DFT results

Compound	Space group	Theory	Remark	Mixing energy relative to GeSSe and SiSSe in the Pc structure [meV/atom]
SiGe3S4Se4	P1	PBEsol	doubtful: it includes the strain energy of another functional's geometry	-10.37